DFT results

elementary step HCHO* → HCO* + H* on the Rh(111) surface precovered by 2.5 Me-amd nm⁻², 1.57 nm² cell, Me-amd: N,N'-dimethylacetamidinate / RPBE//rev-vdW-DF2 (remark: not checked against measurements) / energy of reaction with all species adsorbed separately: -0.55 eV
monoclinic Ga2O3, Li substituting for Ga, charge +1, spin 3/2, on the Ga site with 4 O at a mean 1.84 Å, about Cs symmetry, nucleus: O with 1 Li at 1.93 Å and 2 Ga at 2.03 Å, with the most spin / PBEsol on HSE06 geometries (remark: the ground state is unsure) / isotropic ¹⁷O HFCC: -8.61 MHz / uniaxial hyperfine constant b of the oxygen-17 nucleus (A∥ = a + 2b): -33.5 MHz / eQV_zz/h at the ¹⁷O nucleus: -9.76 MHz / atomic spin population (Voronoi partitioning): 0.730 electrons
amorphous GaZnO_x (Ga/Zn = 1/5), Zn atom (bonded to 4 O; 3.63 Å from the defect) at an O vacancy holding one H (charge -1; as H on metal; the missing O was bonded to 2 Ga and 1 Zn; nearest metals Ga at 1.4 Å, Ga at 1.6 Å, Zn at 1.7 Å, Zn at 3.2 Å and Zn at 3.3 Å) / HSE06 on r2SCAN geometries (remark: such values missed their lab check; a learned potential made the glass; it may ionize in a larger cell; metals trap two of the electrons, and in HSE06 such forms are almost never as stable as charge +1) / nuclear quadrupole coupling constant C_Q of ⁶⁷Zn: 24.2 MHz
Si(100)-(2×1) with the dangling bond of every dimer atom saturated by one F, C atom (in C2H6N; bonded to 3 H and N; one of 2 alike) of reacted Sn(NMe2)4 (split into C6H18FN3Sn (with F from the slab, with no bond to the surface) and C2H6N (on Si)), θ = 0.85 nm⁻² / r2SCAN ΔSCF on r2SCAN+rVV10 geometries (remark: its lab check passed, but had no case like this; other products may be lower) / C 1s binding energy (referenced to the vacuum level of the adsorbate-free surface, calibrated to one measured line): 291.14 eV